First-principles data

Task: estimate the r²SCAN result for Sr3CaHf4Sb8 (R-3m).
Answer: volume per atom 29.6 Å³ per atom

Task: estimate the r²SCAN result for MoFe3Si2 (P4/mmm).
Answer: volume per atom 11.0 Å³ per atom

Q: What does r2SCAN+rVV10 give for CoAl3 (P6_3/mmc)?
A: The volume per atom is 13.7 Å³ per atom.

Task: estimate the GGA-PBEsol result for La3Rh2In2Ga (Amm2).
Answer: volume per atom 24.0 Å³ per atom

Q: What does r²SCAN give for Sc5Pt4Sn (P4/mmm)?
A: The volume per atom is 18.8 Å³ per atom.

Q: What does MACE-MPA-0 (machine-learned potential) give for ordered MoAs0.75P0.25 (Pm)?
A: The volume per atom is 15.8 Å³ per atom.

Q: What does r2SCAN+D3(BJ) give for SrAlSiH (P3m1)?
A: The volume per atom is 18.8 Å³ per atom.

Q: What does r²SCAN give for Ti3TaMo8 (Immm)?
A: The volume per atom is 15.9 Å³ per atom.

Q: What does rev-vdW-DF2 give for Cr2Ga2Se3S3 (Cm)?
A: The volume per atom is 20.7 Å³ per atom.

Q: What does GGA-PBEsol give for SrMgGe (Pnma)?
A: The volume per atom is 25.1 Å³ per atom.

Q: What does HSE give for CaZnPH (P6_3mc)?
A: The volume per atom is 16.8 Å³ per atom.

Q: What does PET-OMat-S (machine-learned potential) give for Ge3Si (Pmc21)?
A: The volume per atom is 22.9 Å³ per atom.

Task: estimate the PET-OMAD-S (machine-learned potential) result for Cd2Ge2PSb3 (C2).
Answer: volume per atom 28.5 Å³ per atom

Task: estimate the MEAM (force field) result for FeNi5 (P2/m).
Answer: volume per atom 11.1 Å³ per atom

Q: What does r²SCAN give for Ni2Pd4AgBi (P4/mmm)?
A: The volume per atom is 15.4 Å³ per atom.

Task: estimate the r²SCAN result for IrRh2Pt (R-3m).
Answer: volume per atom 14.2 Å³ per atom